formula & space group & system & method & remark & gallium-69 contact hyperfine constant [MHz] & Ga-69 dipolar hyperfine constant A_dip (A∥ = A_iso + 2A_dip) [MHz] \\
\hline
monoclinic Ga2O3 & - & Li–In complex (Li_Ga–In_Ga), charge -1, spin 1/2, on the Ga site with 4 O at a mean 1.84 Å and the Ga site with 6 O at a mean 2.00 Å, about C1 symmetry, nucleus: Ga with 6 O at 1.92 to 2.07 Å, 1.98 Å from the atom with the most spin & r2SCAN on HSE06 geometries & the isotropic part lacks core polarization; in a test radical the isotropic part was over 25% off the all-electron value & -71.8 & -0.98 \\
zinc-blende GaAs & - & vacancy–Be complex (V_As–Be_Ga), charge -1, spin 1/2, about Cs symmetry, nucleus: Ga with 4 As at 2.45 to 2.46 Å, 4.13 Å from the atom with the most spin, mean of 2 alike & PBEsol on HSE06 geometries & this charge is never the stable one; the isotropic part lacks core polarization & 161 & 5.15 \\
wurtzite GaN & - & Mn–In complex (Mn_Ga–In_Ga), charge -1, spin 5/2, about Cs symmetry, nucleus: Ga with 4 N at 1.90 to 1.96 Å, 3.18 Å from the atom with the most spin, mean of 2 alike & HSE06 hybrid DFT & the isotropic part lacks core polarization & 8.28 & 0.54 \\
zinc-blende GaP & F-43m & Te–Si complex (Te_P–Si_Ga), charge +1, spin 1/2, about C3v symmetry, nucleus: Ga with 4 P at 2.35 to 2.39 Å, 3.93 Å from the atom with the most spin, mean of 6 alike & r2SCAN on HSE06 geometries & this charge is never the stable one; the isotropic part lacks core polarization; in a test radical the isotropic part was over 25% off the all-electron value & 52.1 & 4.21 \\